Simulation summary

## HCl adsorbed on the Ru (0001) facet
rev-vdW-DF2 results
remark: some starts fell apart, so it may be short-lived
shortest Cl–Ru bond length between adsorbate and surface: 2.58 Å
d(Cl–H) in the adsorbate: 1.31 Å